Calculated properties

Crystal & Symmetry & Case & Method & Remark & Theoretical bandgap [eV] & experiment \\
\hline
tetragonal AgBiCl6Cs2 & I4/m & (100) surface, 3.8 Å slab & HSE06 & - & 0.62 & bulk AgBiCl6Cs2 (elpasolite (double perovskite), Fm-3m): band gap = 2.77 eV (powder, indirect) \\
monoclinic IrTi4Zr & C2/m & - & BEEF-vdW & - & 0.00 & - \\
PtNiZn3 & C2/c & - & LDA & - & 0.00 & - \\
cubic FeGaRhRu & F-43m & (110) surface, 4.2 Å slab & r2SCAN & - & 0.00 & - \\
tetragonal CrNi5 & P4/mmm & (110) surface, 8.6 Å slab & PBEsol & doubtful & 0.00 & - \\
SnYbZn & - & slab model of the (11-20) surface, around 9 angstroms thick, outermost tin swapped out for lead & HSE06 & - & 0.00 & - \\
monoclinic OSSe6Si4 & Cm & - & PBEsol0 & - & 3.72 & - \\
trigonal Ir2NiRu3 & P3m1 & (11-20) surface, 6.7 Å slab & r²SCAN+rVV10 & - & 0.00 & - \\